Computed values

the gas-phase dissociative electron attachment e⁻ + WFCl4 → WCl4⁻ + F by PBE0-D3(BJ)//ωB97X-D3(BJ) (remark: not checked against measurements) => 0 K thermochemical limit for the reaction 2.10 eV
gas-phase dissociative ionization e⁻ + Ga(EtCp) → Ga + EtCp⁺ + 2 e⁻ by PBE0-D3(BJ)//ωB97X-D3(BJ) (remark: not checked against measurements; a ground state's spin is unsure) => 0 K thermochemical limit for the reaction 11.31 eV
the gas-phase dissociative electron attachment e⁻ + ZrEtCl2 → ZrEtCl + Cl⁻ by B2GP-PLYP-D3(BJ)//ωB97X-D3(BJ) (remark: not checked against measurements; a ground state's spin is unsure) => 0 K thermochemical limit for the reaction 1.91 eV
gas-phase dissociative electron attachment e⁻ + AlMe(OH)2 → AlMe(OH)⁻ + OH by B2GP-PLYP-D3(BJ)//ωB97X-D3(BJ) (remark: not checked against measurements) => 0 K thermochemical limit for the reaction 4.55 eV
gas-phase dissociative electron attachment e⁻ + V(OMe)4 → V(OMe)3⁻ + OCH3 by ωB97M-V//ωB97X-D3(BJ) (remark: not checked against measurements) => 0 K thermochemical limit for the reaction 2.55 eV
the gas-phase dissociative electron attachment e⁻ + AsH2(NEtMe) → AsH(NEtMe)⁻ + H by ωB97M-V//ωB97X-D3(BJ) (remark: not checked against measurements) => 0 K thermochemical limit for the reaction 1.88 eV
gas-phase dissociative electron attachment e⁻ + 4-FC6H4NH2 → C6H4F⁻ (SMILES Fc1cc[c]cc1) + NH2, parent molecule: 4-fluoroaniline by ωB97M-V//ωB97X-D3(BJ) (remark: not checked against measurements) => 0 K thermochemical limit for the reaction 3.13 eV
gas-phase dissociative electron attachment e⁻ + YHEt2 → YHEt⁻ + C2H5 by PBE0-D3(BJ)//ωB97X-D3(BJ) (remark: not checked against measurements) => 0 K thermochemical limit for the reaction 1.93 eV
gas-phase dissociative ionization e⁻ + MoCp(CO)(NO) → MoCp(CO) + NO⁺ + 2 e⁻ by B2GP-PLYP-D3(BJ)//ωB97X-D3(BJ) (remark: not checked against measurements; a ground state's spin is unsure; spin-contaminated) => 0 K thermochemical limit for the reaction 13.24 eV
process RuH2Cl2(g) + e⁻ → RuH2Cl(g) + Cl⁺(g) + 2e⁻ by ωB97M-V//ωB97X-D3(BJ) (remark: not checked against measurements; a species has a lower, rearranged form) => 0 K thermochemical limit for the reaction 16.60 eV
gas-phase dissociative electron attachment e⁻ + CMe4 → CH2tBu⁻ + H, parent molecule: neopentane by B2GP-PLYP-D3(BJ)//ωB97X-D3(BJ) (remark: not checked against measurements) => 0 K thermochemical limit for the reaction 4.23 eV
gas-phase dissociative ionization e⁻ + BMe2(NMe2) → BMe(NMe2)⁺ + CH3 + 2 e⁻ by PBE0-D3(BJ)//ωB97X-D3(BJ) (remark: not checked against measurements) => 0 K thermochemical limit for the reaction 9.94 eV
gas-phase electron-impact dissociative ionization e + AsCl2Br → AsCl2⁺ + Br + 2e by r2SCAN-D4//ωB97X-D3(BJ) (remark: not checked against measurements) => 0 K thermochemical limit for the reaction 11.30 eV
the gas-phase dissociative electron attachment e⁻ + SeO(OH) → SeO + OH⁻ by CCSD(T)//ωB97X-D3(BJ) (remark: not checked against measurements) => 0 K thermochemical limit for the reaction 0.81 eV
the gas-phase dissociative ionization e⁻ + AlH2Et → AlH2 + C2H5⁺ + 2 e⁻ by ωB97M-V//ωB97X-D3(BJ) (remark: not checked against measurements) => 0 K thermochemical limit for the reaction 11.32 eV
gas-phase dissociative electron attachment e⁻ + Ru(acac)(CO) → Ru(acac)⁻ + CO, acac: acetylacetonato by r2SCAN-D4//ωB97X-D3(BJ) (remark: not checked against measurements) => 0 K thermochemical limit for the reaction 2.10 eV
process AlH2(OH)(g) + e⁻ → AlH(OH)(g) + H⁺(g) + 2e⁻ by r2SCAN-D4//ωB97X-D3(BJ) (remark: not checked against measurements) => 0 K thermochemical limit for the reaction 17.00 eV
electron-impact ion-pair formation of Ru⁺ and F⁻ from gas-phase RuF by PBE0-D3(BJ)//ωB97X-D3(BJ) (remark: not checked against measurements; an atom's spin-orbit lowering may be too small) => 0 K thermochemical limit for the reaction 8.29 eV
process MoOBr(g) + e⁻ → MoO(g) + Br⁺(g) + 2e⁻ by CCSD(T)//ωB97X-D3(BJ) (remark: not checked against measurements; some of this molecule's thresholds have a large triples correction) => 0 K thermochemical limit for the reaction 15.80 eV
gas-phase dissociative ionization e⁻ + ZrF4(SMe2) → ZrF4⁺ + Me2S + 2 e⁻ by PBE0-D3(BJ)//ωB97X-D3(BJ) (remark: not checked against measurements) => 0 K thermochemical limit for the reaction 14.36 eV
gas-phase dissociative ionization e⁻ + SnH2(tBu) → SnH(tBu)⁺ + H + 2 e⁻ by CCSD(T)//ωB97X-D3(BJ) (remark: not checked against measurements) => 0 K thermochemical limit for the reaction 9.56 eV
gas-phase dissociative ionization e⁻ + Ir(acac)(CO) → Ir(acac)⁺ + CO + 2 e⁻, acac: acetylacetonato by ωB97M-V//ωB97X-D3(BJ) (remark: not checked against measurements; far from the other functionals) => 0 K thermochemical limit for the reaction 9.64 eV
the gas-phase dissociative ionization e⁻ + SiH2(tBu) → SiH2⁺ + tBu + 2 e⁻ by r2SCAN-D4//ωB97X-D3(BJ) (remark: not checked against measurements) => 0 K thermochemical limit for the reaction 11.29 eV
Cl atom loss on electron ionization of gaseous AuCl(N2) leaving a rearranged Au(N2)⁺ cation and 2 free electrons by r2SCAN-D4//ωB97X-D3(BJ) (remark: not checked against measurements) => 0 K thermochemical limit for the reaction 12.72 eV
gas-phase dissociative electron attachment e⁻ + InMeF(dmp) → InMe(dmp) + F⁻, dmp: 3-dimethylaminopropyl by PBE0-D3(BJ)//ωB97X-D3(BJ) (remark: not checked against measurements) => 0 K thermochemical limit for the reaction 2.08 eV
gas-phase dissociative ionization e⁻ + BEtCl → BEt⁺ (rearranged) + Cl + 2 e⁻ by CCSD(T)//ωB97X-D3(BJ) (remark: not checked against measurements) => 0 K thermochemical limit for the reaction 12.62 eV
gas-phase dissociative electron attachment e⁻ + BMeBr → BBr + CH3⁻ by B2GP-PLYP-D3(BJ)//ωB97X-D3(BJ) (remark: not checked against measurements) => 0 K thermochemical limit for the reaction 2.96 eV
gas-phase electron-impact dissociative ionization e + CdF2 → CdF⁺ + F + 2e by PBE0-D3(BJ)//ωB97X-D3(BJ) (remark: not checked against measurements) => 0 K thermochemical limit for the reaction 13.35 eV
gas-phase electron-impact dissociative ionization e + LuCl3 → LuCl2⁺ + Cl + 2e by PBE0-D3(BJ)//ωB97X-D3(BJ) (remark: not checked against measurements) => 0 K thermochemical limit for the reaction 12.10 eV
gas-phase dissociative ionization e⁻ + GaMe(NHtBu) → Ga(NHtBu)⁺ + CH3 + 2 e⁻ by r2SCAN-D4//ωB97X-D3(BJ) (remark: not checked against measurements) => 0 K thermochemical limit for the reaction 8.70 eV
gas-phase dissociative ionization e⁻ + tBuF → tBu + F⁺ + 2 e⁻, parent molecule: tert-butyl fluoride by B2GP-PLYP-D3(BJ)//ωB97X-D3(BJ) (remark: this method's mean absolute error is over its lab check's limit) => 0 K thermochemical limit for the reaction 22.23 eV
dissociative electron attachment to gas-phase Zn(OH)2 producing Zn(OH)⁻ and OH by r2SCAN-D4//ωB97X-D3(BJ) (remark: not checked against measurements) => 0 K thermochemical limit for the reaction 2.62 eV